When gaseous GeH3(NiPr2) is calculated with PBE0-D3(BJ), the shortest Ge-H distance, centre to ligand is 1.527 Å, the d_max(Ge-H), center to ligand is 1.541 Å, the r(Ge-N) between the central atom and the ligand is 1.830 Å, the IAO partial charge of the central Ge atom is 0.60 e and the Bader charge of the central Ge atom is 1.60 e.
When gaseous GeH2(OMe) (name: dihydrido(methoxo)germanium) is calculated with ωB97X-D3(BJ), the shortest center-to-ligand Ge-H distance is 1.543 Å, the longest Ge–H distance from the central atom to a ligand is 1.554 Å, the d(Ge–O) is 1.780 Å, the bond angle ∠(H–Ge–H) is 112 degrees, the H-Ge-O bond angle (min.) is 104 degrees and the largest H–Ge–O bond angle is 107 degrees.
When gaseous GeH2(thf) (name: dihydrido(tetrahydrofuran)germanium) is calculated with ωB97X-D3(BJ), the shortest center-to-ligand Ge-H distance is 1.592 Å, the longest Ge–H distance from the central atom to a ligand is 1.602 Å, the d(Ge–O) is 2.139 Å, the bond angle ∠(H–Ge–H) is 93 degrees and the angle subtended at Ge by H and O is 87 degrees.
We ran ωB97X-D3(BJ) on gaseous GeH2(NH3)⁻ (doublet, in loosely held pieces, anion of: amminedihydridogermanium) and found that its smallest Ge–H separation is 1.617 Å and its d(Ge–N) is 3.818 Å.
When gaseous GeH3(CF3)⁻ (doublet, anion of: (trifluoromethyl)germane) is calculated with ωB97X-D3(BJ) (remark: the ion is at best metastable), the shortest center-to-ligand Ge-H distance is 1.568 Å, the longest Ge–H distance from the central atom to a ligand is 1.676 Å, the d(Ge–C) is 2.227 Å, the C-Ge-H bond angle (min.) is 91 degrees, the largest C–Ge–H bond angle is 165 degrees and the smallest ∠(H–Ge–H) is 98 degrees.
We ran ωB97X-D3(BJ) on gaseous GeH2(NMe3)⁻ (doublet, in loosely held pieces, anion of: dihydrido(trimethylamine)germanium) and found that its smallest Ge–H separation is 1.619 Å and its d(Ge–N) is 4.915 Å.
We ran ωB97X-D3(BJ) on gaseous GeH3(NHtBu) (name: (tert-butylamino)germane) and found that its shortest center-to-ligand Ge-H distance is 1.537 Å, its longest Ge–H distance from the central atom to a ligand is 1.547 Å, its d(Ge–N) is 1.837 Å, its smallest ∠(H–Ge–H) is 108 degrees, its largest angle subtended at Ge by two H atoms is 110 degrees and its H-Ge-N bond angle (min.) is 105 degrees.